DFT results

| compound | case | method | remark | germanium partial atomic charge (IAO scheme, ground state) [e] |
|---|---|---|---|---|
| GeO2/Ge(001) system with nitrogen incorporation | Ge atom (bonded to 2 N at 1.87 to 1.88 Å and 2 Ge at 2.46 to 2.57 Å; 0.8 Å into the Ge from the interface) in a stack | HSE06 | one small model of the interface | 0.73 |